First-principles data

Crystal	Symmetry	System	Theory	Remark	Result
gallium monosulfide	R-3m	mobile holes (h⁺)	PBEsol on HSE06 bands	-	drift mobility μd at T = 300 K 73 cm²/Vs; weighted carrier mobility at 300 K 79 cm²/Vs; diffusivity at 300 K 1.9 cm²/s; carrier momentum relaxation time τm at T = 300 K 22 fs; acoustic-phonon resistivity share ρac/ρ to the nearest 5% 25; conductivity effective mass at 300 K 0.53 mₑ
AlGa3N4	Cm	mobile electrons	PBEsol on HSE06 bands	-	drift mobility μd at T = 300 K 1400 cm²/Vs; weighted carrier mobility at 300 K 160 cm²/Vs; diffusivity at 300 K 36 cm²/s; carrier momentum relaxation time τm at T = 300 K 190 fs; acoustic-phonon resistivity share ρac/ρ to the nearest 5% 15; conductivity effective mass at 300 K 0.24 mₑ
hexagonal gallium monophosphide	-	mobile holes (h⁺)	PBEsol on HSE06 bands with spin–orbit coupling	-	drift mobility along the a axis at 300 K 300 cm²/Vs; drift mobility along the c axis at 300 K 180 cm²/Vs
CuAu-ordered GaAlAs2	P-4m2	holes	PBEsol on HSE06 bands with spin–orbit coupling	-	drift mobility along the a axis at 300 K 260 cm²/Vs; drift mobility along the c axis at 300 K 250 cm²/Vs
aluminium nitride	-	mobile holes (h⁺)	PBEsol on HSE06 bands with spin–orbit coupling	-	drift mobility μd at T = 300 K 62 cm²/Vs; weighted carrier mobility at 300 K 130 cm²/Vs; diffusivity at 300 K 1.6 cm²/s; carrier momentum relaxation time τm at T = 300 K 35 fs; acoustic-phonon resistivity share ρac/ρ to the nearest 5% 50; conductivity effective mass at 300 K 0.99 mₑ
wurtzite magnesium selenide	-	mobile electrons	PBEsol on HSE06 bands	-	drift mobility μd at T = 300 K 300 cm²/Vs; weighted carrier mobility at 300 K 29 cm²/Vs; diffusivity at 300 K 7.8 cm²/s; carrier momentum relaxation time τm at T = 300 K 37 fs; acoustic-phonon resistivity share ρac/ρ to the nearest 5% 15; conductivity effective mass at 300 K 0.22 mₑ
aluminium tetraoxycarbide	Cmc21	mobile holes (h⁺)	PBEsol on HSE06 bands	At their thermal speed the carriers would travel less than 0.5 nm between collisions, so transport in bands, which the calculation assumes, doesn't hold	drift mobility along the a axis at 300 K 0.86 cm²/Vs; carrier drift mobility in the b direction at 300 K 0.23 cm²/Vs; drift mobility along the c axis at 300 K 0.31 cm²/Vs
2H-MoTe2	P63/mmc	holes	PBEsol on HSE06 bands with spin–orbit coupling	-	drift mobility μd at T = 300 K 110 cm²/Vs; weighted carrier mobility at 300 K 270 cm²/Vs; diffusivity at 300 K 2.8 cm²/s; carrier momentum relaxation time τm at T = 300 K 59 fs; acoustic-phonon resistivity share ρac/ρ to the nearest 5% 15; conductivity effective mass at 300 K 0.96 mₑ
2H-tungsten(IV) telluride	-	mobile holes (h⁺)	PBEsol on HSE06 bands with spin–orbit coupling	-	drift mobility μd at T = 300 K 670 cm²/Vs; weighted carrier mobility at 300 K 530 cm²/Vs; diffusivity at 300 K 17 cm²/s; carrier momentum relaxation time τm at T = 300 K 170 fs; acoustic-phonon resistivity share ρac/ρ to the nearest 5% 15; conductivity effective mass at 300 K 0.45 mₑ
chalcopyrite zinc germanium diphosphide	I-42d	mobile holes (h⁺)	PBEsol on HSE06 bands with spin–orbit coupling	The power factor isn't converged with the carriers' mesh of wavevectors	drift mobility μd at T = 300 K 500 cm²/Vs; weighted carrier mobility at 300 K 170 cm²/Vs; diffusivity at 300 K 13 cm²/s; carrier momentum relaxation time τm at T = 300 K 130 fs; acoustic-phonon resistivity share ρac/ρ to the nearest 5% 15; conductivity effective mass at 300 K 0.45 mₑ
6H-carborundum	-	mobile holes (h⁺)	PBEsol on HSE06 bands with spin–orbit coupling	-	drift mobility along the a axis at 300 K 140 cm²/Vs; drift mobility along the c axis at 300 K 110 cm²/Vs
layered hexagonal MoMgN2	-	mobile holes (h⁺)	PBEsol on HSE06 bands	-	drift mobility μd at T = 300 K 600 cm²/Vs; weighted carrier mobility at 300 K 190 cm²/Vs; diffusivity at 300 K 16 cm²/s; carrier momentum relaxation time τm at T = 300 K 150 fs; acoustic-phonon resistivity share ρac/ρ to the nearest 5% 0.00; conductivity effective mass at 300 K 0.43 mₑ
β-trisilicon tetranitride	-	mobile holes (h⁺)	PBEsol on HSE06 bands	The power factor isn't converged with the carriers' mesh of wavevectors	drift mobility μd at T = 300 K 130 cm²/Vs; weighted carrier mobility at 300 K 270 cm²/Vs; diffusivity at 300 K 3.4 cm²/s; carrier momentum relaxation time τm at T = 300 K 75 fs; acoustic-phonon resistivity share ρac/ρ to the nearest 5% 5; conductivity effective mass at 300 K 1.0 mₑ
2H-moly disulfide	-	mobile holes (h⁺)	PBEsol on HSE06 bands	-	drift mobility μd at T = 300 K 420 cm²/Vs; weighted carrier mobility at 300 K 250 cm²/Vs; diffusivity at 300 K 11 cm²/s; carrier momentum relaxation time τm at T = 300 K 170 fs; acoustic-phonon resistivity share ρac/ρ to the nearest 5% 60; conductivity effective mass at 300 K 0.72 mₑ
cadmium diarsenide	I4122	mobile electrons	PBEsol on HSE06 bands with spin–orbit coupling	-	drift mobility along the a axis at 300 K 250 cm²/Vs; drift mobility along the c axis at 300 K 720 cm²/Vs
monoclinic zirconium(IV) oxide	P21/c	mobile electrons	PBEsol on HSE06 bands	-	drift mobility μd at T = 300 K 19 cm²/Vs; weighted carrier mobility at 300 K 76 cm²/Vs; diffusivity at 300 K 0.49 cm²/s; carrier momentum relaxation time τm at T = 300 K 18 fs; acoustic-phonon resistivity share ρac/ρ to the nearest 5% 10; conductivity effective mass at 300 K 1.7 mₑ
beta-gallium sesquioxide	C2/m	mobile electrons	PBEsol on HSE06 bands	The power factor isn't converged with the carriers' mesh of wavevectors	drift mobility μd at T = 300 K 280 cm²/Vs; weighted carrier mobility at 300 K 40 cm²/Vs; diffusivity at 300 K 7.2 cm²/s; carrier momentum relaxation time τm at T = 300 K 45 fs; acoustic-phonon resistivity share ρac/ρ to the nearest 5% 0.00; conductivity effective mass at 300 K 0.28 mₑ
Zn2PN3	Cmc21	mobile electrons	PBEsol on HSE06 bands	Along at least one direction, the mobility isn't converged	drift mobility μd at T = 300 K 330 cm²/Vs; weighted carrier mobility at 300 K 65 cm²/Vs; diffusivity at 300 K 8.5 cm²/s; carrier momentum relaxation time τm at T = 300 K 65 fs; conductivity effective mass at 300 K 0.35 mₑ; all-valley density-of-states mass m_DOS at 300 K 0.34 mₑ
TeSe5	C2	mobile electrons	PBEsol on HSE06 bands with spin–orbit coupling	The mobility isn't shown to be converged with the carriers' mesh of wavevectors	drift mobility μd at T = 300 K 360 cm²/Vs; weighted carrier mobility at 300 K 75 cm²/Vs; diffusivity at 300 K 9.3 cm²/s; carrier momentum relaxation time τm at T = 300 K 47 fs; conductivity effective mass at 300 K 0.23 mₑ; all-valley density-of-states mass m_DOS at 300 K 0.35 mₑ
ZrCoBi	F-43m	electrons	PBEsol on HSE06 bands with spin–orbit coupling	The mobility isn't shown to be converged with the carriers' mesh of wavevectors; The power factor isn't converged with the carriers' mesh of wavevectors	drift mobility μd at T = 300 K 67 cm²/Vs; weighted carrier mobility at 300 K 420 cm²/Vs; diffusivity at 300 K 1.7 cm²/s; carrier momentum relaxation time τm at T = 300 K 49 fs; conductivity effective mass at 300 K 1.3 mₑ; all-valley density-of-states mass m_DOS at 300 K 3.4 mₑ
magnesium tetraboride	Pnma	mobile electrons	PBEsol on HSE06 bands	The mobility isn't shown to be converged with the carriers' mesh of wavevectors; The power factor isn't converged with the carriers' mesh of wavevectors	drift mobility along the a axis at 300 K 29 cm²/Vs; carrier drift mobility in the b direction at 300 K 170 cm²/Vs; drift mobility along the c axis at 300 K 80 cm²/Vs
chalcopyrite copper aluminum selenide	-	mobile holes (h⁺)	PBEsol on HSE06 bands with spin–orbit coupling	-	drift mobility along the a axis at 300 K 86 cm²/Vs; drift mobility along the c axis at 300 K 160 cm²/Vs